alpha-quartz GeO2 [P3_121], S_{O}, lowest-energy configuration for each charge state / HSE06 (remark: not checked against measurements) / ΔE^f (q = 0, hydrostatic, ΔV/V0 = -1.5%): 63 meV / ΔE^f (q = 0, hydrostatic, ΔV/V0 = +1.5%): -60 meV / E_form(ε_biax = -2%) − E_form(ε_biax = 0), (001) plane, q = 0: 123 meV / E_form(ε_biax = +2%) − E_form(ε_biax = 0), (001) plane, q = 0: -115 meV / strain-induced shift in formation energy for the lowest-energy defect orientation, uniaxial stress along [100], -1% strain, q = 0: 8 meV / strain-induced shift in formation energy for the lowest-energy defect orientation, uniaxial stress along [100], +1% strain, q = 0: -47 meV